## VCr$_{2}$B$_{6}$ (P6/mmm, No. 191)
r2SCAN meta-GGA results
formation energy per atom: -0.5 eV atom⁻¹

## LiSiH$_{6}$I (P1, No. 1)
r2SCAN+rVV10 results
formation energy per atom: -0.3 eV atom⁻¹